Calculated properties

crystal; space group; system; method; remark; result
EuMg₅ intermetallic; F-43m, No. 216; -; hybrid DFT (HSE06); -; formation energy -0.03 eV per atom
ordered ZrSe₀.₅S₀.₅; Ama2, No. 40; -; DFT (PBEsol); -; cell volume per atom 18.5 Å^3/atom
Ta₃Ru intermetallic; P4/mmm, No. 123; biaxial ε_∥ = -1.5%, (001) plane; DFT (r2SCAN); -; "lattice parameter a 3.156 angstrom; cell parameter along the c axis 6.672 angstrom; D_calc 16.09 g/cm³; avg. NN distance r_NN 2.769 angstrom; shortest center-to-vertex distance in the Ta coordination polyhedron 2.752 angstrom; longest Ta bond length in the first coordination shell 3.450 angstrom"
AlSiSbN₄; R3, No. 146; -; TM; -; cell volume per atom 16.8 Å^3/atom
ordered HgSe₀.₇₅S₀.₂₅; Cc, No. 9; -; r2SCAN+D4; doubtful: the cells may differ in a second way, such as a distortion that only some of them made, so their differences needn't come from the stated change; spectral reflectance at 589 nm 31.73 %
Sc₄RhCo₂Hg intermetallic; R-3m, No. 166; biaxial ε_∥ = -1.2%, (0001) plane; DFT (PBEsol); -; cell volume per atom 16.5 Å^3/atom
Ti₃Nb intermetallic; Pmmn, No. 59; under +2.25% shear between [100] and [010]; PET-OMat-S (machine-learned potential); -; "strain energy per atom 0.617 meV/atom; σ_shear 0.477 GPa"
MgScIn₆ intermetallic; P4/mmm, No. 123; -; DFT (r2SCAN); -; cell volume per atom 23.4 Å^3/atom
orthorhombic lead monoxide; -; uniaxially strained by -0.8% along [001]; r2SCAN+D3(BJ); doubtful; harmonic mean of the directional hole effective masses 2.360 m0
CoNi3; I4/mmm; -; DFT (r2SCAN); -; "v_t (polycrystal) 3.384 km/s; θ_D from elastic constants 512.1 K"
SnFeCaSrO₆; F-43m, No. 216; -; PBEsol+U+SOC; -; "mean density of states in a window of roughly ±0.2 eV centred on E_F 0.322 states/eV per atom; largest on-site spin moment 3.963 μ_B; highest atom-resolved orbital moment m_L in absolute value 0.013 μ_B"
Co₅Al intermetallic; P-62m, No. 189; -; DFT (PBEsol); -; cell volume per atom 10.7 Å^3/atom